DFT results

| crystal | case | theory | remark | result |
|---|---|---|---|---|
| Se vacancy with added 2 F near the interface of amorphous Al2O3 on monolayer WSe2 | distance to interface 1 = 1.6 Å, in 1L-WSe₂ | r2SCAN+rVV10 | one site in one model; the passivant doesn't stay bonded at the defect; includes a wider rearrangement of the stack; the same calculation in HSE06 missed its lab check | energy separation from the monolayer WSe₂ VBM up to the (-1/-3) transition level 1.33 eV |
| interstitial O near the interface of amorphous HfO2 on monolayer WSe2 | 0.2 Å into the monolayer WSe2 from interface 1, bonded to 1 Hf + 1 Se at charge 0, bonded to 3 Hf at charge -2 | HISS | one site in one model; a metastable level in HSE06; the same calculation in HSE06 missed its lab check | energy separation from the monolayer WSe₂ VBM up to the (0/-1) transition level 1.26 eV |
| near-interfacial N-vacancy defect in a stack of hexagonal BN on single-layer WSe₂ | 1.9 Å into the h-BN from interface 1 | HSE06+D3(BJ) | one site in one model; one charge is only metastable; includes a wider rearrangement of the stack; this method missed its lab check | energy separation from the monolayer WSe₂ VBM up to the (0/-1) transition level 2.23 eV |